DFT results

compound; symmetry; method; result
YNiGe3; Cmmm; r2SCAN meta-GGA; "L* 79; color coordinate a* -1; b* 4; CIELAB chroma C* 4"
TiNb2Sb; P4_2/mmc; r2SCAN meta-GGA; K_0 161 GPa